formula & space group & theory & Eu 5d orbital occupancy per atom & Eu 4f orbital occupancy per atom & EF-referenced center of mass of the occupied Eu 4f partial DOS [eV] & Ru 4d orbital occupancy per atom & EF-referenced center of mass of the occupied Ru 4d partial DOS [eV] & Sb 5s orbital occupancy per atom \\
\hline
EuRu4Sb12 & Im-3 & DFT (r2SCAN) & 1.7 & 6.9 & -0.48 & 7.6 & -1.82 & 1.6 \\